When a Ga atom (bonded to 4 O at 1.79 to 1.91 Å) (the lower in coupling of 2 such) in amorphous In-Ga-O with In:Ga = 1:5 (defect-free, quenched sample 3) is calculated with r2SCAN (remark: such values missed their lab check; a learned potential made the glass), the quadrupole coupling C_Q of ⁷¹Ga is -14.3 MHz and the field-gradient asymmetry η is 0.75.